According to hybrid DFT (HSE06), the B_Si–Y_Hf complex in tetragonal HfSiO₄ (I4₁/amd) (charge -1, spin 1/2, about Cs symmetry, nucleus: Hf with 8 O at 2.06 to 2.45 Å, 2.2 Å from the atom with the most spin) has a spin density integrated over the atom's Voronoi cell of -0.007 electrons, a PAW-sphere s spin population of the atom of -0.001 electrons and an atomic d spin population ρ_d (PAW sphere) of -0.006 electrons.
At the DFT (r2SCAN) level, the Oᵢ–V_Ni complex in orthorhombic Ni₂Si (Pnma) (vacancy on the 4c Ni site whose nearest neighbor is Si at 2.32 Å) (remark: not checked against measurements) shows a formation energy relative to the most stable O site in the extreme Ni-rich limit, where a native defect has zero formation energy of 0.40 eV, a formation energy relative to the most stable O site in the extreme Si-rich limit, where a native defect has zero formation energy of 0.00 eV and a formation energy above that of the most favorable O site, for chemical potentials at the middle of their allowed range of 0.00 eV.
At the B2GP-PLYP-D3(BJ)//ωB97X-D3(BJ) level, the gas-phase dissociation CrCp(OH) → CrCp + OH (remark: not checked against measurements) shows a BDE at 0 K of 4.41 eV.
According to r²SCAN on HSE06 geometries, Cr_Ge in argutite (GeO₂) (charge -1, spin 3/2, about D2h symmetry, nucleus: Ge with 6 O at 1.84 to 1.92 Å, 2.86 Å from the atom with the most spin, mean of 2 alike) (remark: the isotropic part lacks core polarization) has an isotropic component of the germanium-73 hyperfine tensor of -8.35 MHz and a b(⁷³Ge) (hyperfine tensor with A∥ = a + 2b) of -0.16 MHz.
At the DFT (r2SCAN) level, N on O's site near the interface of Al2O3 on GaN(0001) (1.1 Å into the amorphous Al2O3 from interface 1, the Ga face, (0001), of GaN against Al2O3, at a site bonded to 2 Al + 1 Ga) (remark: one site in one model; one charge is only metastable; includes a wider rearrangement of the stack; its depth differs with its charge; the same calculation in HSE06 missed its lab check) shows an ε(+1/0) − E_VBM, GaN of -1.28 eV.
According to r²SCAN+rVV10, Nᵢ in cubic InP (F-43m) (remark: the spin is unsure; a lower state may be missing) has a number of unpaired electrons in the +2 charge state of 1 and a N local moment for q = +2 (PAW sphere) of 0.33 μB.
At the BEEF-vdW on rescaled rev-vdW-DF2 geometries level, outward migration of nitrogen at the Al/Ru-terminated (110) surface of RuAl (the most weakly bound atom of an adsorbed layer of 5.3 N atoms/nm² (4 per cell), with the others left on the surface, from its most stable site up to 2.15 Å deep to that on the surface) (remark: not checked against measurements) shows an effective barrier for the overall process, ZPE not included of 0.37 eV.
At the harmonic transition-state theory on rev-vdW-DF2 level, the breakup of surface-bound Rh(PF₃) into surface-bound Rh and PF₃ fragments on (111)-oriented rhodium predosed with phosphorus to a surface density of 6.0 atoms/nm² (1.01 nm² cell) (remark: this method missed its lab check on clean surfaces' barriers; the barrier may be too high, as the path starts above the reactants' lowest state) shows a log10 of the forward rate coefficient in s⁻¹ at 200 °C of 3.1, a log10 of the forward rate coefficient in s⁻¹ at 300 °C of 4.7 and a log10 of the forward rate coefficient in s⁻¹ at 400 °C of 5.8.
At the transition-state theory on rev-vdW-DF2 level, a single Cl adatom on bare α-quartz SiO₂(0001), closed by siloxane bridges (remark: the same calculation in r2SCAN+rVV10 missed its lab check on barriers; the prefactor is assumed, and may be tenfold off; only a scale, as the barrier is under 3 kT) shows a rate constant k_hop(100 °C) per path, second easiest direction of 3.9e+11 s⁻¹, a rate constant k_hop(250 °C) per path, second easiest direction of 1.3e+12 s⁻¹ and a rate constant k_hop(400 °C) per path, second easiest direction of 2.7e+12 s⁻¹.
At the ωB97M-V//ωB97X-D3(BJ) level, the gas-phase abstraction Sn(N(CH3)2)4 + CH3 → Sn(CH3NCH2)(N(CH3)2)3 + CH4 (remark: this method missed its lab check on activation energies) shows a ΔH‡ (298 K, doublet path, vs. separated reactants) of 30.1 kJ/mol.
According to LAK on r²SCAN geometries, an In atom (bonded to 5 O; to 6 O without the defect; 2.33 Å from the defect) at an O vacancy (charge 0; the missing O was bonded to 3 In; nearest metals In at 1.9 Å, In at 2.0 Å, In at 2.3 Å, In at 2.5 Å and In at 3.4 Å) in amorphous form of In₂O₃ (remark: such values missed their lab check, which had only other elements; a learned potential made the glass; it may ionize in a larger cell; includes a lasting rearrangement of the glass; the sign means little, as η is near 1) has a ¹¹⁵In NQCC (C_Q) of 204 MHz.
According to r²SCAN+rVV10, the Hf precursor TDMAH adsorbed on a bare (111)-oriented Ag substrate (coverage 0.87 per nm², intact) (remark: this method missed its lab check) has an E_ad (negative values indicate attraction to the surface) of -1.60 eV.
According to HISS, C on O's site next to La on Hf's site in monoclinic HfO2 (P21/c) (on the O site with 3 Hf neighbours at a mean 2.08 Å, net spin 1 μB at charge +2 and 2 μB at charge +1, in a metastable form at charge +1) (remark: it has rearranged away from the named sites; one charge is never the lowest (negative U); the host also self-traps holes; such values missed their lab check) has a vertical PL energy, valence band hole captured by the defect at q = +1 of 3.51 eV and a vertical valence-band-to-defect transition energy, initial charge +2 of 5.78 eV.
At the transition-state theory on PBEsol level, a single Zn adatom at an A step (with a square microfacet) of Pd(111) (remark: the same calculation in r2SCAN+rVV10 missed its lab check on barriers) shows a per-path rate constant for interlayer hopping down the step at 25 °C of 1.1e+06 s⁻¹, a per-path rate constant for interlayer hopping down the step at 100 °C of 2e+07 s⁻¹, a per-path rate constant for interlayer hopping down the step at 250 °C of 5.7e+08 s⁻¹ and a per-path rate constant for interlayer hopping down the step at 400 °C of 3.7e+09 s⁻¹.
According to PBEsol on HSE06 geometries, the C_N–V_N complex in c-BN (charge -1, spin 1/2, about Cs symmetry, nucleus: N with 4 B at 1.53 to 1.58 Å, 4.01 Å from the atom with the most spin, mean of 2 alike) has an a_iso(¹⁴N) of 9.71 MHz, a ¹⁴N dipolar HFCC A_dip (A∥ = A_iso + 2A_dip) of 1.02 MHz, a ¹⁴N quadrupole coupling constant e²qQ/h of 0.32 MHz and a spin density integrated over the atom's Voronoi cell of 0.019 electrons.
At the HSE06 + one-dimensional multiphonon theory level, Cr_Ti in anatase TiO₂ (net spin 1 μB at charge +3 and 2 μB at charge +2) (remark: the same atoms are lower as another defect; the spin is unsure; the carrier changes its orbital on the way; the host also self-traps holes; such values missed their lab check badly, and real capture can be far faster) shows a direct multiphonon hole capture cross-section at room temperature, charge state +2 of 6.9e-18 cm², a direct multiphonon hole capture cross-section at 150 K, charge state +2 of 1.7e-18 cm², a direct multiphonon hole capture cross-section at 450 K, charge state +2 of 1.3e-17 cm², a direct multiphonon hole capture coefficient at room temperature for the defect in charge state +2 of 6.6e-11 cm³/s and an activation energy of the hole capture cross section near 300 K for charge state +2 of 0.05 eV.
At the hybrid DFT (HSE06) level, Ni_Si in orthorhombic Si₂CN₄ (Aea2) shows a nearest-neighbour Ni–N distance, charge state -2 of 1.94 Å and a Ni off-site displacement, q = -2 of 0.27 Å.
According to LAK on r²SCAN geometries, a Zn atom (bonded to 4 O; to 5 O without the defect; 3.71 Å from the defect) at an O vacancy holding one H (charge +1; as H on metal; the missing O was bonded to 4 In; nearest metals In at 2.1 Å, In at 2.2 Å, In at 2.4 Å, In at 2.8 Å and Zn at 3.7 Å) in amorphous ternary oxide containing indium and zinc in a mole ratio of 2 to 1 (remark: such values missed their lab check; a learned potential made the glass; the structure isn't a minimum in HSE06) has a QCC C_Q for Zn-67 of 31.4 MHz.
At the DFT (r2SCAN) level, C on O's site next to Sr on Zr's site in monoclinic ZrO2 (P21/c) (charge -2, on the O site with 4 Zr at 2.15 to 2.27 Å) (remark: such values missed their lab check) shows an O 1s BE shift vs. the defect-free crystal in the initial-state approximation (single atom 3.3 Å from the defect centre, 3rd highest in value of 3 environments at this distance) of -0.94 eV, an initial-state O 1s core-level binding energy shift relative to the pristine crystal for an atom 3.3 Å from the defect center (2nd highest value among 3 inequivalent site types at that distance) of -0.43 eV, an O 1s binding energy shift from the defect-free crystal in the initial-state approximation, for one atom 3.3 Å from the defect centre (highest value of 3 site types at this distance) of -0.30 eV, an initial-state shift in O 1s core-electron binding energy (ΔCEBE) from its perfect-crystal value, for a single atom 3.5 Å from the defect center of -0.53 eV and an initial-state shift in O 1s core-electron binding energy (ΔCEBE) from its perfect-crystal value, for a single atom 3.7 Å from the defect center of -0.72 eV.
At the r²SCAN+rVV10//rev-vdW-DF2 level, the reaction CH2* → CH* + H* on Al/Rh-terminated RhAl(110) precovered with 5.9 Al(CH3) per nm² (1.01 nm² cell) (remark: the same calculation in rev-vdW-DF2 missed its lab check on clean surfaces' barriers; an adsorbed state may be short-lived; the surface itself rearranges; only an estimate, as no saddle converged) shows a reverse activation barrier from the separately adsorbed products of 1.08 eV.
According to DFT-PBEsol, a self-supporting film (orientation (111), thickness 1 nm) of cubic Ni (Fm-3m) (5 atomic layers, 300 K, current along [10-1]) (remark: not checked against measurements) has a conductance per unit width in the ballistic limit (Fermi energy shifted by -0.2 eV) of 20.9 G₀/nm, a conductance per unit width in the ballistic limit (Fermi energy shifted by -0.1 eV) of 21.2 G₀/nm, a conductance per unit width in the ballistic limit (Fermi energy shifted by +0.1 eV) of 22.2 G₀/nm and a conductance per unit width in the ballistic limit (Fermi energy shifted by +0.2 eV) of 20.5 G₀/nm.
According to RPBE//r²SCAN+rVV10, the etch step Cl(g) → Cl (on the site's own Si), with the surface's Si-Si and Si-Si (the named bond) parted, and Si-Cl formed (the first reaction of Cl• near the Si-Si back bond of (*Si)2SiCl2; once the site has reacted with 1 Cl2) on Cl-terminated Si(111) with one Cl per top-layer Si atom (1.15 nm² cell) (remark: not checked against measurements; an adsorbed atom starts beneath the surface; includes the strain of a crowded layer; without the halogen atom's spin-orbit coupling) has an initial-state adsorption energy E_ads (negative values indicate binding) of -0.22 eV.
According to BEEF-vdW on rescaled rev-vdW-DF2 geometries, F diffusion away from the bulk at the Si-terminated ZrSi₂(021) surface (axes c < a < b, the most weakly bound atom of an adsorbed layer of 4.9 F atoms/nm² (3 per cell), with the others left on the surface, from its most stable site up to 2.58 Å deep to that on the surface) (remark: not checked against measurements; metastable, as a structure with another adatom moved lies lower; the saddle leads to a state with another adatom moved; not the effective barrier, as the route passes a lower minimum that would trap the atom) has an energy of the saddle point relative to the starting site, without zero-point energy of 0.75 eV.
At the r²SCAN+rVV10 level, isolated Sc atom on a suspended pristine 1H-MoTe₂ monolayer (remark: this method missed its lab check; at its deepest site the atom has taken the place of one Mo, which it pushed off) shows an E_sheet + E_free atom − E_sheet+atom at the most stable site of 3.66 eV and a most favourable site energy per Sc atom relative to bulk Sc of 0.53 eV.